Computed values

crystal  case  functional  remark  singlet–triplet splitting ΔEST (singlet minus triplet, no ZPE) [eV]
gaseous MoO(NH2)⁺  triplet, cation of: amidooxomolybdenum  B2GP-PLYP-D3(BJ)//ωB97X-D3(BJ)  the singlet is spin-contaminated, so the true gap is probably about twice this  0.23
gaseous V(NEtMe)2⁺  triplet, cation of: bis(ethylmethylamido)vanadium  r2SCAN-D4//ωB97X-D3(BJ)  the singlet is spin-contaminated, so the true gap is probably about twice this  0.43
gaseous WCp2  name: bis(cyclopentadienyl)tungsten  PBE0-D3(BJ)//ωB97X-D3(BJ)  the singlet is spin-contaminated, so the true gap is probably about twice this  0.17
gaseous VOF2⁻  triplet, anion of: difluorooxovanadium  PBE0-D3(BJ)//ωB97X-D3(BJ)  the singlet is spin-contaminated, so the true gap may differ much  0.30
gaseous Ni(dmap)⁻  triplet, anion of: (1-dimethylamino-2-propoxo)nickel  PBE0-D3(BJ)//ωB97X-D3(BJ)  the singlet is spin-contaminated, so the true gap is probably about twice this; a ground state's spin is unsure  0.19
gaseous VO(OMe)2⁻  triplet, anion of: dimethoxooxovanadium  ωB97M-V//ωB97X-D3(BJ)  the singlet is spin-contaminated, so the true gap may differ much  0.15
gaseous TaCl(OMe)⁻  triplet, anion of: chloro(methoxo)tantalum  r2SCAN-D4//ωB97X-D3(BJ)  the singlet is spin-contaminated, so the true gap is probably about twice this; a ground state's spin is unsure  -0.09
gaseous Te(SiH3)⁺  triplet, cation of: (silyl)tellurium  PBE0-D3(BJ)//ωB97X-D3(BJ)  the singlet is spin-contaminated, so the true gap is probably about twice this  0.35
gaseous TaCl(NH2)⁺  triplet, cation of: amidochlorotantalum  ωB97M-V//ωB97X-D3(BJ)  the singlet is spin-contaminated, so the true gap is probably about twice this; a ground state's spin is unsure  0.06
gaseous MoS2  name: molybdenum disulfide  PBE0-D3(BJ)//ωB97X-D3(BJ)  the singlet is spin-contaminated, so the true gap is probably about twice this  0.31
gaseous ZrF⁻  triplet, anion of: zirconium monofluoride  ωB97M-V//ωB97X-D3(BJ)  the singlet is spin-contaminated, so the true gap is probably about twice this  0.31
gaseous TaF(NH2)⁻  triplet, anion of: amidofluorotantalum  PBE0-D3(BJ)//ωB97X-D3(BJ)  the singlet is spin-contaminated, so the true gap is probably about twice this; a ground state's spin is unsure  0.23
gaseous TiF(NH2)  name: amidofluorotitanium  PBE0-D3(BJ)//ωB97X-D3(BJ)  the singlet is spin-contaminated, so the true gap is probably about twice this  0.42
gaseous RhF(OH)⁻  triplet, anion of: fluoro(hydroxo)rhodium  r2SCAN-D4//ωB97X-D3(BJ)  the singlet is spin-contaminated, so the true gap is probably about twice this  0.45
gaseous NiCl2(NCMe)  name: (acetonitrile)dichloronickel  PBE0-D3(BJ)//ωB97X-D3(BJ)  the singlet is spin-contaminated, so the true gap is probably about twice this  0.49
gaseous P(OMe)  name: methoxophosphorus  ωB97M-V//ωB97X-D3(BJ)  the singlet is spin-contaminated, so the true gap is probably about twice this  0.28
gaseous WH2Cl2  name: dichlorodihydridotungsten  B2GP-PLYP-D3(BJ)//ωB97X-D3(BJ)  the singlet is spin-contaminated, so the true gap is probably about twice this  0.28
gaseous BH2⁻  triplet, anion of: boron dihydride  B2GP-PLYP-D3(BJ)//ωB97X-D3(BJ)  a ground state's spin is unsure  0.08
gaseous Mo(O)Me⁻  triplet, anion of: methyloxomolybdenum  r2SCAN-D4//ωB97X-D3(BJ)  the singlet is spin-contaminated, so the true gap is probably about twice this; a ground state's spin is unsure  0.12
gaseous NCl2⁻  triplet, in loosely held pieces, anion of: nitrogen dichloride  r2SCAN-D4//ωB97X-D3(BJ)  -  0.45
gaseous NbOBr2⁻  triplet, anion of: dibromooxoniobium  B2GP-PLYP-D3(BJ)//ωB97X-D3(BJ)  the singlet is spin-contaminated, so the true gap may differ much  0.17
gaseous TiMe2  name: dimethyltitanium  B2GP-PLYP-D3(BJ)//ωB97X-D3(BJ)  the singlet is spin-contaminated, so the true gap is probably about twice this  0.38
gaseous WCl2Br⁺  triplet, cation of: bromodichlorotungsten  B2GP-PLYP-D3(BJ)//ωB97X-D3(BJ)  the singlet is spin-contaminated, so the true gap may differ much; a ground state's spin is unsure  0.07
gaseous HfBr⁻  triplet, anion of: hafnium monobromide  B2GP-PLYP-D3(BJ)//ωB97X-D3(BJ)  the singlet is spin-contaminated, so the true gap is probably about twice this  0.15
gaseous W(NO)⁻  triplet, anion of: nitrosyltungsten  ωB97M-V//ωB97X-D3(BJ)  the singlet is spin-contaminated, so the true gap is probably about twice this; a ground state's spin is unsure; spin-contaminated  0.49
gaseous Sc(MeCp)  name: (methylcyclopentadienyl)scandium  PBE0-D3(BJ)//ωB97X-D3(BJ)  the singlet is spin-contaminated, so the true gap is probably about twice this  0.21
gaseous V(NH2)4⁻  triplet, anion of: tetraamidovanadium  ωB97M-V//ωB97X-D3(BJ)  the singlet is spin-contaminated, so the true gap is probably about twice this  0.49
gaseous IrMe  name: methyliridium  r2SCAN-D4//ωB97X-D3(BJ)  the singlet is spin-contaminated, so the true gap is probably about twice this  0.39
gaseous RuH(CO)⁺  triplet, cation of: carbonylhydridoruthenium  ωB97M-V//ωB97X-D3(BJ)  the singlet is spin-contaminated, so the true gap is probably about twice this  0.28
gaseous Ir(CO)(NH3)⁺  triplet, cation of: ammine(carbonyl)iridium  B2GP-PLYP-D3(BJ)//ωB97X-D3(BJ)  the singlet is spin-contaminated, so the true gap is probably about twice this  0.25
gaseous In(PH3)⁻  triplet, anion of: (phosphine)indium  ωB97M-V//ωB97X-D3(BJ)  the singlet is spin-contaminated, so the true gap is probably about twice this  0.11
gaseous PtOCl⁺  triplet, cation of: chlorooxoplatinum  PBE0-D3(BJ)//ωB97X-D3(BJ)  the singlet is spin-contaminated, so the true gap is probably about twice this  0.25